D024 ZrPd3(0001), 6.9 Å thick
functional: r²SCAN
electronic density of states near the Fermi level (within about 0.2 eV): 0.347 states/eV per atom

SnZnO2(010) (Pm), 15.3 Å thick
functional: r²SCAN
computed smallest valence-to-conduction band gap at the same k-point: 1.631 eV

CdHg2SSe2 (Cm), Te_S, on 1 of 6 sublattice sites
functional: PBEsol
energy of substitution: 0.5 eV

L12 TiPd3 (Pm-3m), W_Ti, on 1 of 8 sublattice sites
functional: HSE06
energy of substitution: 4.0 eV

Al2TeSe4 (I4/m)
functional: r²SCAN
computed largest energy gap near the Fermi level: 1.706 eV
computed electronic gap between occupied and empty levels: 1.706 eV

molybdenum diphosphide(100) (Cmc2_1), 7.8 Å thick
functional: HISS
remark: doubtful: it includes the strain energy of another functional's geometry
γ_surf: 2.8 J/m²

FeCo4Ni7 (P-1)
functional: PBEsol
heat of formation: 0.0 eV atom⁻¹

palladium silicide (P31m)
functional: r2SCAN+SOC
electronic density of states near the Fermi level (within about 0.4 eV): 0.216 states/eV per atom

ordered W0.75Mo0.25S0.25Se1.75 (Pm), V_Se× (site 6 of 7), pure-element reservoirs, 24-atom supercell
functional: r2SCAN+rVV10
E_form: 3.2 eV

CaMgCu(100) (Pbcm), 17.1 Å thick
functional: LDA
electronic density of states near the Fermi level (within about 0.2 eV): 0.606 states/eV per atom

PbSi4 (Imm2)
functional: HSE06
remark: doubtful: it includes the strain energy of another functional's geometry
heat of formation: 0.2 eV atom⁻¹

ordered Sn0.5Ge0.5Se2 (P1), Te_Se (site 3 of 4), on 1 of 24 sublattice sites
functional: r²SCAN
unit-cell parameter a: 6.593 Å
unit-cell edge length b: 6.572 Å
unit cell dimension c: 8.648 Å
average distance from the impurity site to the 2 nearest atoms: 2.654 Å
atomic volume change ΔΩ/Ω0: 1.350 %